First-principles data

Crystal & System & Method & Remark & Result \\
\hline
amorphous In-Ga oxide (In:Ga = 1:1) & O atom (bonded to 2 In and 1 Ga; 2.88 Å from the defect) at an O vacancy (charge 0; the missing O was bonded to 1 In and 2 Ga; nearest metals Ga at 1.4 Å, In at 1.9 Å, Ga at 2.2 Å, In at 3.6 Å and Ga at 3.7 Å) & DFT-r2SCAN & such values missed their lab check; a learned potential made the glass & ¹⁷O quadrupole coupling C_Q (eQV_zz/h) 5.69 MHz; EFG asymmetry parameter η 0.20 \\
indium zinc oxide (amorphous, 1 In per 3 Zn) & O atom (bonded to 1 In and 3 Zn; to 1 In and 4 Zn without the defect; 3.06 Å from the defect) at an O vacancy holding two H (charge +2; as one H on metal and a hydroxyl; the missing O was bonded to 1 In and 3 Zn; nearest metals In at 1.9 Å, Zn at 2.2 Å, Zn at 2.2 Å, Zn at 2.3 Å and In at 3.3 Å) & DFT-r2SCAN & such values missed their lab check; a learned potential made the glass & ¹⁷O quadrupole coupling C_Q (eQV_zz/h) 2.94 MHz; EFG asymmetry parameter η 0.17 \\
a-InGaZnO (In:Ga:Zn = 10:1:1) & O atom (bonded to 3 In; 3.36 Å from the defect) at an O vacancy (charge 0; the missing O was bonded to 3 In and 1 Zn; nearest metals In at 2.1 Å, In at 2.1 Å, Zn at 2.6 Å, In at 2.9 Å and Zn at 3.7 Å) & LAK on r²SCAN geometries & such values missed their lab check; a learned potential made the glass & ¹⁷O quadrupole coupling C_Q (eQV_zz/h) 2.89 MHz \\
a-InGaZnO (In:Ga:Zn = 1:1:4) & O atom (bonded to 1 In, 2 Ga and 1 Zn; 3.19 Å from the defect) at interstitial H (charge -1; as H on metal; nearest metals Zn at 1.9 Å, In at 1.9 Å, Zn at 2.2 Å, Zn at 2.5 Å and Zn at 3.2 Å) & DFT-r2SCAN & such values missed their lab check; a learned potential made the glass; usually not the lowest form at this charge; includes a lasting rearrangement of the glass & ¹⁷O quadrupole coupling C_Q (eQV_zz/h) 2.76 MHz; EFG asymmetry parameter η 0.12 \\
indium zinc oxide (amorphous, 5 In per 1 Zn) & O atom (bonded to 3 In and 1 Zn; 3.98 Å from the defect) (the higher in coupling of 2 such) at interstitial H (charge +1; as a hydroxyl; nearest metals In at 2.6 Å, In at 2.7 Å, In at 2.7 Å, In at 2.8 Å and In at 2.8 Å) & HSE06 on r²SCAN geometries & such values missed their lab check; a learned potential made the glass & ¹⁷O quadrupole coupling C_Q (eQV_zz/h) 4.33 MHz \\
a-InGaZnO (In:Ga:Zn = 1:3:6) & O atom (bonded to 1 In, 1 Ga and 1 Zn; 3.24 Å from the defect) at interstitial H (charge -1; as H on metal; nearest metals Zn at 1.6 Å, Zn at 1.8 Å, Zn at 2.6 Å, Ga at 2.9 Å and Ga at 3.4 Å) & HSE06 on r²SCAN geometries & such values missed their lab check; a learned potential made the glass; usually not the lowest form at this charge; includes a lasting rearrangement of the glass & ¹⁷O quadrupole coupling C_Q (eQV_zz/h) 4.30 MHz \\
indium gallium oxide (amorphous, 1 In per 2 Ga) & O atom (bonded to 1 In and 3 Ga; to 1 In and 2 Ga without the defect; 2.50 Å from the defect) at an O vacancy holding one H (charge +1; as H on metal; the missing O was bonded to 3 Ga; nearest metals Ga at 1.7 Å, Ga at 1.9 Å, Ga at 2.2 Å, In at 3.2 Å and Ga at 3.7 Å) & LAK on r²SCAN geometries & such values missed their lab check; a learned potential made the glass; includes a lasting rearrangement of the glass & ¹⁷O quadrupole coupling C_Q (eQV_zz/h) 1.91 MHz \\
indium zinc oxide (amorphous, 1 In per 2 Zn) & O atom (bonded to 1 In and 3 Zn at 1.94 to 2.10 Å), no defects, quench #6 & HSE06 on r²SCAN geometries & such values missed their lab check; a learned potential made the glass & ¹⁷O quadrupole coupling C_Q (eQV_zz/h) -1.73 MHz \\
gallium zinc oxide (amorphous, 2 Ga per 1 Zn) & O atom (bonded to 1 Ga and 2 Zn; to 1 Ga and 3 Zn without the defect; 3.80 Å from the defect) at interstitial H (charge +1; as a hydroxyl; nearest metals Ga at 2.2 Å, Ga at 2.4 Å, Ga at 2.6 Å, Ga at 3.1 Å and Zn at 3.3 Å) & DFT-r2SCAN & such values missed their lab check; a learned potential made the glass & ¹⁷O quadrupole coupling C_Q (eQV_zz/h) 4.83 MHz; EFG asymmetry parameter η 0.33 \\
amorphous In-Ga-Zn oxide (In:Ga:Zn = 1:4:1) & O atom (bonded to 3 Ga; 2.96 Å from the defect) at interstitial H (charge +1; as a hydroxyl; nearest metals Ga at 2.3 Å, In at 2.5 Å, In at 2.5 Å, Ga at 2.6 Å and Ga at 2.8 Å) & DFT-r2SCAN & such values missed their lab check; a learned potential made the glass & ¹⁷O quadrupole coupling C_Q (eQV_zz/h) 5.88 MHz; EFG asymmetry parameter η 0.39 \\
amorphous In-Ga oxide (In:Ga = 2:1) & O atom (bonded to 2 In and 1 Ga; to 3 In and 1 Ga without the defect; 2.30 Å from the defect) at an O vacancy (charge 0; the missing O was bonded to 4 In; nearest metals In at 1.8 Å, In at 2.1 Å, In at 2.3 Å, In at 2.7 Å and Ga at 3.7 Å) & DFT-r2SCAN & such values missed their lab check; a learned potential made the glass & ¹⁷O quadrupole coupling C_Q (eQV_zz/h) 5.04 MHz; EFG asymmetry parameter η 0.13 \\
a-InGaZnO (In:Ga:Zn = 3:1:1) & O atom (bonded to 3 In; 3.68 Å from the defect) at interstitial H (charge -1; as a hydroxyl; nearest metals Zn at 2.4 Å, In at 2.6 Å, Ga at 2.6 Å, In at 2.7 Å and In at 2.9 Å) & HSE06 on r²SCAN geometries & such values missed their lab check; a learned potential made the glass; metals trap two of the electrons, and in HSE06 such forms are almost never as stable as charge +1; includes a lasting rearrangement of the glass & ¹⁷O quadrupole coupling C_Q (eQV_zz/h) 4.94 MHz \\
a-InGaZnO (In:Ga:Zn = 2:1:2) & O atom (bonded to 1 In, 1 Ga and 2 Zn; to 1 Ga and 2 Zn without the defect; 2.96 Å from the defect) at an O vacancy with one H 2.2 Å away (charge -1; as H on metal; the missing O was bonded to 1 In and 3 Zn; the metals nearest to the vacant site are Zn at 1.5 Å, In at 1.9 Å, Zn at 2.4 Å, Zn at 2.5 Å and Zn at 3.7 Å) & DFT-r2SCAN & such values missed their lab check; a learned potential made the glass; metals trap two of the electrons, and in HSE06 such forms are almost never as stable as charge +1 & ¹⁷O quadrupole coupling C_Q (eQV_zz/h) -2.11 MHz; EFG asymmetry parameter η 0.32 \\
amorphous Ga2O3 & O atom (bonded to 3 Ga; 2.64 Å from the defect) at interstitial H (charge -1; as H on metal; nearest metals Ga at 1.6 Å, Ga at 2.0 Å, Ga at 3.1 Å, Ga at 3.6 Å and Ga at 3.6 Å) & DFT-r2SCAN & such values missed their lab check; a learned potential made the glass; usually not the lowest form at this charge & ¹⁷O quadrupole coupling C_Q (eQV_zz/h) 6.13 MHz; EFG asymmetry parameter η 0.53 \\
indium zinc oxide (amorphous, 1 In per 1 Zn) & O atom (bonded to 1 In and 2 Zn at 1.88 to 2.04 Å), no defects, quench #5 & DFT-r2SCAN & such values missed their lab check; a learned potential made the glass & ¹⁷O quadrupole coupling C_Q (eQV_zz/h) 3.52 MHz; EFG asymmetry parameter η 0.36 \\
gallium zinc oxide (amorphous, 1 Ga per 1 Zn) & O atom (bonded to 1 Ga and 2 Zn; 1.73 Å from the defect) at interstitial H (charge -1; as a hydroxyl; nearest metals Zn at 2.2 Å, Zn at 2.3 Å, Ga at 2.4 Å, Ga at 2.5 Å and Zn at 2.6 Å) & LAK on r²SCAN geometries & such values missed their lab check; a learned potential made the glass; metals trap two of the electrons; includes a lasting rearrangement of the glass & ¹⁷O quadrupole coupling C_Q (eQV_zz/h) 5.29 MHz \\
a-InGaZnO (In:Ga:Zn = 3:2:1) & O atom (bonded to 3 In and 1 Ga; 3.96 Å from the defect) at an O vacancy holding one H (charge +1; as H on metal; the missing O was bonded to 1 In, 1 Ga and 1 Zn; nearest metals Ga at 1.7 Å, In at 2.0 Å, Zn at 3.2 Å, Ga at 3.2 Å and In at 3.7 Å) & DFT-r2SCAN & such values missed their lab check; a learned potential made the glass; includes a lasting rearrangement of the glass & ¹⁷O quadrupole coupling C_Q (eQV_zz/h) 2.14 MHz; EFG asymmetry parameter η 0.50 \\
amorphous In-Ga-Zn oxide (In:Ga:Zn = 2:3:1) & O atom (bonded to 1 In and 2 Ga; 3.67 Å from the defect) at an O vacancy holding one H (charge -1; as H on metal; the missing O was bonded to 1 In and 2 Ga; nearest metals In at 1.8 Å, Ga at 1.8 Å, Ga at 2.4 Å, Zn at 2.8 Å and In at 2.9 Å) & LAK on r²SCAN geometries & such values missed their lab check; a learned potential made the glass; metals trap two of the electrons, and in HSE06 such forms are almost never as stable as charge +1 & ¹⁷O quadrupole coupling C_Q (eQV_zz/h) 3.92 MHz \\
indium zinc oxide (amorphous, 2 In per 1 Zn) & O atom (bonded to 2 In and 2 Zn at 1.96 to 2.30 Å), no defects, quench #8 & HSE06 on r²SCAN geometries & such values missed their lab check; a learned potential made the glass & ¹⁷O quadrupole coupling C_Q (eQV_zz/h) 1.97 MHz \\
gallium zinc oxide (amorphous, 1 Ga per 2 Zn) & O atom (bonded to 1 Ga and 2 Zn; to 1 Ga and 3 Zn without the defect; 3.66 Å from the defect) at interstitial H (charge -1; as H on metal; nearest metals Zn at 1.7 Å, Zn at 1.7 Å, Zn at 2.6 Å, Ga at 2.7 Å and Zn at 2.7 Å) & LAK on r²SCAN geometries & such values missed their lab check; a learned potential made the glass; usually not the lowest form at this charge & ¹⁷O quadrupole coupling C_Q (eQV_zz/h) 2.77 MHz \\
amorphous In-Ga-Zn oxide (In:Ga:Zn = 5:1:6) & O atom (bonded to 1 In and 3 Zn; 3.55 Å from the defect) at an O vacancy (charge +2; the missing O was bonded to 3 In; nearest metals In at 2.1 Å, In at 2.3 Å, In at 2.4 Å, In at 3.0 Å and In at 3.2 Å) & HSE06 on r²SCAN geometries & such values missed their lab check; a learned potential made the glass & ¹⁷O quadrupole coupling C_Q (eQV_zz/h) -2.58 MHz \\
a-InGaZnO (In:Ga:Zn = 4:1:1) & O atom (bonded to 1 In and 2 Ga; to 2 In and 2 Ga without the defect; 3.04 Å from the defect) at an O vacancy holding two H (charge 0; as two H on metals; the missing O was bonded to 3 In and 1 Zn; nearest metals In at 2.2 Å, Zn at 2.2 Å, In at 2.3 Å, In at 2.5 Å and Ga at 3.2 Å) & LAK on r²SCAN geometries & such values missed their lab check; a learned potential made the glass & ¹⁷O quadrupole coupling C_Q (eQV_zz/h) 4.81 MHz \\
a-InGaZnO (In:Ga:Zn = 2:1:3) & O atom (bonded to 1 In, 1 Ga and 2 Zn; 3.39 Å from the defect) at an O vacancy holding two H (charge +2; as one H on metal and a hydroxyl; the missing O was bonded to 1 Ga and 3 Zn; nearest metals Zn at 1.9 Å, Zn at 2.0 Å, Zn at 2.3 Å, Ga at 3.1 Å and Zn at 3.4 Å) & LAK on r²SCAN geometries & such values missed their lab check; a learned potential made the glass & ¹⁷O quadrupole coupling C_Q (eQV_zz/h) 1.71 MHz \\
a-InGaZnO (In:Ga:Zn = 1:2:1) & O atom (neighbours Ga at 1.82 Å (which has 3 O), Ga at 1.87 Å (4 O), In at 2.38 Å (5 O); 2.36 Å from the defect) at an O vacancy holding one H (charge +1; as H on metal; the missing O was bonded to 1 In and 2 Ga; nearest metals Ga at 1.9 Å, In at 2.1 Å, Ga at 2.4 Å, Zn at 2.8 Å and In at 3.6 Å) & HSE06 on r²SCAN geometries & such values missed their lab check; a learned potential made the glass & ¹⁷O quadrupole coupling C_Q (eQV_zz/h) 7.05 MHz; EFG asymmetry parameter η 0.25 \\